DFT results

calcite-type ScBO3, Ni replacing B (Ni_B), 1/8 substitution
functional: PBEsol
a-axis lattice constant: 4.816 angstrom
c lattice constant: 15.22 angstrom
mean dopant–neighbour distance over the 3 closest atoms: 1.738 angstrom
volumetric strain based on volume per atom: 2.184 %

NiPd in P-3m1
functional: PBE
a-axis lattice constant: 2.681 angstrom
c lattice constant: 12.85 angstrom

NbReSi in P31m, no. 157, As replacing Si (As_Si) (6-fold site), 1/9 substitution
functional: PBE
a-axis lattice constant: 6.780 angstrom
c lattice constant: 3.444 angstrom
mean dopant–neighbour distance over the 6 closest atoms: 2.588 angstrom
volumetric strain based on volume per atom: 1.370 %

WSeTe in P6_3mc, no. 186
functional: PBE+D3(BJ)
a-axis lattice constant: 3.387 angstrom
c lattice constant: 13.24 angstrom

C in Fd-3m
functional: r2SCAN
a-axis lattice constant: 3.557 angstrom
experiment: a = 3.567 Å (diamond, 298 K, recovered after high-pressure laser heating, powder XRD)

CuPt-ordered InGaP2 in R3m, Cd substituting for In, 1 in 7
functional: PBE
a-axis lattice constant: 4.035 angstrom
c lattice constant: 20.04 angstrom
mean dopant–neighbour distance over the 4 closest atoms: 2.531 angstrom
volumetric strain based on volume per atom: -0.380 %

Fe3CoPdNi in P4mm, no. 99
functional: PBEsol
a-axis lattice constant: 2.629 angstrom
c lattice constant: 20.28 angstrom

cubic perovskite KMnF3, Fe replacing Mn (Fe_Mn), 1/8 substitution
functional: PBEsol
a-axis lattice constant: 4.172 angstrom
mean dopant–neighbour distance over the 6 closest atoms: 2.065 angstrom
volumetric strain based on volume per atom: -0.749 %

Zr3Ga2 in P4/mbm
functional: PBEsol
a-axis lattice constant: 7.288 angstrom
c lattice constant: 3.648 angstrom
density: 7.081 g/cm³
mean NN distance: 2.697 angstrom
min. internuclear distance: 2.546 angstrom
experiment: a = 7.349, c = 3.692 Å (U3Si2 type)

SiGe in Imm2, no. 44, Sb replacing Ge (Sb_Ge), 1/16 substitution
functional: PBEsol
a-axis lattice constant: 3.932 angstrom
cell parameter along the b axis: 6.844 angstrom
c lattice constant: 6.848 angstrom
mean dopant–neighbour distance over the 4 closest atoms: 2.603 angstrom
volumetric strain based on volume per atom: 1.583 %

Ti2CN in R-3m, Zr substituting for Ti, 12.5% Zr
functional: PBE
a-axis lattice constant: 3.070 angstrom
c lattice constant: 15.07 angstrom
mean dopant–neighbour distance over the 6 closest atoms: 2.223 angstrom
volumetric strain based on volume per atom: 3.822 %

Ag8SnSe6 in Pmn2_1, no. 31, Zn replacing Ag (Zn_Ag) (site 3 of 5), 1/16 substitution
functional: PBE
a-axis lattice constant: 7.976 angstrom
cell parameter along the b axis: 7.940 angstrom
c lattice constant: 11.29 angstrom
mean dopant–neighbour distance over the 2 closest atoms: 2.499 angstrom
volumetric strain based on volume per atom: -0.915 %

In2AlAs3 in I-4m2
functional: PBE
a-axis lattice constant: 4.258 angstrom
c lattice constant: 18.06 angstrom
density: 4.884 g/cm³
mean NN distance: 2.583 angstrom
min. internuclear distance: 2.516 angstrom

PbCdI4 in R-3m, no. 166, Al replacing Pb (Al_Pb), 1/4 substitution
functional: PBE+D3(BJ)
a-axis lattice constant: 4.342 angstrom
c lattice constant: 41.45 angstrom
mean dopant–neighbour distance over the 6 closest atoms: 2.963 angstrom
volumetric strain based on volume per atom: -2.139 %

Ga3Al3As5Sb in P3m1, no. 156, Ge replacing Ga (Ge_Ga) (site 3 of 3), Ge doping level: 11.1%
functional: PBE
a-axis lattice constant: 4.121 angstrom
c lattice constant: 20.36 angstrom
mean dopant–neighbour distance over the 4 closest atoms: 2.604 angstrom
volumetric strain based on volume per atom: 0.561 %

WMoS4 in Pmma, no. 51, N replacing S (N_S) (next to 1 Mo and 2 W), 1/16 substitution
functional: r2SCAN+D3(BJ)
a-axis lattice constant: 12.28 angstrom
cell parameter along the b axis: 3.159 angstrom
c lattice constant: 5.469 angstrom
mean dopant–neighbour distance over the 3 closest atoms: 2.006 angstrom
volumetric strain based on volume per atom: -1.415 %